Simulation summary

amorphous HfO2 with 6.7 OH/nm², tetrakis(dimethylamido)hafnium adsorbed on a full inhibitor layer of 1,2,4-triazole (bound by triazole + OH* → C2H2N3* + H2O; 4.2 per nm²), in-plane cell area 1.19 nm² / transition-state theory on r2SCAN+rVV10 (remark: not checked against measurements; one patch of a glass that a learned potential made; with estimated vibrations) / Arrhenius activation energy of molecular desorption (250 °C) 1.29 eV / log10 of the prefactor of molecular desorption in s⁻¹ (250 °C) 22.1 / log10 of the rate constant of molecular desorption in s⁻¹ (150 °C) 6.6 / log10 of the rate constant of molecular desorption in s⁻¹ (250 °C) 9.6 / log10 of the rate constant of molecular desorption in s⁻¹ (350 °C) 11.6
clean Ru(0001), bis(ethylcyclopentadienyl)ruthenium adsorbed on a full inhibitor layer of pyridine (bound by pyridine → pyridine*; 2.5 per nm²), in-plane cell area 1.57 nm² / transition-state theory on optB88-vdW//r2SCAN+rVV10 (remark: not checked against measurements; with estimated vibrations) / Arrhenius activation energy of molecular desorption (250 °C) 0.95 eV / log10 of the rate constant of molecular desorption in s⁻¹ (150 °C) 6.9 / log10 of the rate constant of molecular desorption in s⁻¹ (250 °C) 9.1 / log10 of the rate constant of molecular desorption in s⁻¹ (350 °C) 10.5
amorphous SiO2 with 4.1 OH/nm², isopropoxodimethylaluminium adsorbed on a full inhibitor layer of bis(dimethylamino)dimethylsilane (bound by SiMe2(NMe2)2 + H* → SiC4H12N* + C2H7N; 2.1 per nm²), in-plane cell area 1.45 nm² / transition-state theory on ωB97M-V//r2SCAN+rVV10 (remark: not checked against measurements; one patch of a glass that a learned potential made; the slab has a lower form; with estimated vibrations) / Arrhenius activation energy of molecular desorption (250 °C) 1.36 eV / log10 of the rate constant of molecular desorption in s⁻¹ (150 °C) 4.3 / log10 of the rate constant of molecular desorption in s⁻¹ (250 °C) 7.4 / log10 of the rate constant of molecular desorption in s⁻¹ (350 °C) 9.5
NH2/NH3-terminated AlN(0001), with NH2 on 3/4 and NH3 on 1/4 of the topmost Al atoms, acetic acid adsorbed, in-plane cell area 1.00 nm² / transition-state theory on optB88-vdW//r2SCAN+rVV10 (remark: not checked against measurements; the polar slab has an unscreened field) / Arrhenius activation energy of molecular desorption (250 °C) 0.55 eV / log10 of the rate constant of molecular desorption in s⁻¹ (150 °C) 10.1 / log10 of the rate constant of molecular desorption in s⁻¹ (250 °C) 11.3 / log10 of the rate constant of molecular desorption in s⁻¹ (350 °C) 12.2 / log10 of the rate constant of molecular desorption in s⁻¹ (450 °C) 12.8
clean (100) surface of TiN, H2O adsorbed on a full inhibitor layer of aniline (bound by aniline → C6H6N* + ½ H2; 4.5 per nm²), in-plane cell area 1.78 nm² / transition-state theory on rev-vdW-DF2//r2SCAN+rVV10 (remark: r2SCAN+rVV10 missed its lab check on layers' densities and losses) / Arrhenius activation energy of molecular desorption (250 °C) 1.05 eV / log10 of the rate constant of molecular desorption in s⁻¹ (150 °C) 4.5 / log10 of the rate constant of molecular desorption in s⁻¹ (250 °C) 6.9 / log10 of the rate constant of molecular desorption in s⁻¹ (350 °C) 8.5 / log10 of the rate constant of molecular desorption in s⁻¹ (450 °C) 9.7
hydroxylated monoclinic ZrO2(-111), with 4.5 bridging OH per nm², trimethoxy(propyl)silane adsorbed, 1.33 nm² cell / transition-state theory on HSE06-D3(BJ)//r2SCAN+rVV10 (remark: not checked against measurements; includes a rearrangement of the surface) / Arrhenius activation energy of molecular desorption (250 °C) 2.39 eV / log10 of the rate constant of molecular desorption in s⁻¹ (150 °C) -4.9 / log10 of the rate constant of molecular desorption in s⁻¹ (250 °C) 0.5 / log10 of the rate constant of molecular desorption in s⁻¹ (350 °C) 4.2 / log10 of the rate constant of molecular desorption in s⁻¹ (450 °C) 6.9
clean Co(0001), MoO2Cl2 adsorbed on a full inhibitor layer of 3-hexyne (bound by hexyne → C6H9* + ½ H2; 3.4 per nm²), less one molecule per cell,, in-plane cell area 1.47 nm² / transition-state theory on optB88-vdW//r2SCAN+rVV10 (remark: not checked against measurements; the reference layer relaxed to a lower form; with estimated vibrations) / Arrhenius activation energy of molecular desorption (400 °C) 2.28 eV / log10 of the rate constant of molecular desorption in s⁻¹ (250 °C) -4.7 / log10 of the rate constant of molecular desorption in s⁻¹ (400 °C) 0.2 / log10 of the rate constant of molecular desorption in s⁻¹ (550 °C) 3.3
clean W(110), tetrakis(ethylmethylamido)hafnium adsorbed on a full inhibitor layer of (dimethylamino)trimethylsilane (bound by SiMe3(NMe2) → SiC5H14N* + ½ H2; 2.0 per nm²), less one molecule per cell,, in-plane cell area 1.48 nm² / transition-state theory on r2SCAN+rVV10 (remark: not checked against measurements; with estimated vibrations) / Arrhenius activation energy of molecular desorption (250 °C) 2.25 eV / log10 of the prefactor of molecular desorption in s⁻¹ (250 °C) 24.1 / log10 of the rate constant of molecular desorption in s⁻¹ (150 °C) -2.7 / log10 of the rate constant of molecular desorption in s⁻¹ (250 °C) 2.4 / log10 of the rate constant of molecular desorption in s⁻¹ (350 °C) 5.9